According to r²SCAN, GaAl3SbAs3 in No. 156 (+2.4% (0001) biaxial strain) has a computed lowest direct bandgap of 0.186 eV.
According to DD-RSH-CAM, InAlAs2 in P3m1 has a computed lowest direct bandgap of 1.275 eV.
At the r²SCAN level, Ca4SnTe5 in I4/mmm (at 6 GPa) shows a computed lowest direct bandgap of 0.672 eV.
According to rev-vdW-DF2, O2BrF in No. 9 (at p = 2 GPa) has a computed lowest direct bandgap of 2.260 eV.
At the HSEsol level, Ag3CuSe2 in No. 155 shows a computed lowest direct bandgap of 0.752 eV.
According to B3LYP, Fr2AsOF5 in I4mm (at 4.5 GPa) has a computed lowest direct bandgap of 5.494 eV.
At the HSE06 level, Ba3PbSn2O9 in P-3m1 shows a computed lowest direct bandgap of 1.671 eV.
At the r²SCAN+D3(BJ) level, WMoSSe3 in No. 6 (-1.6% [010] uniaxial strain) shows a computed lowest direct bandgap of 1.355 eV.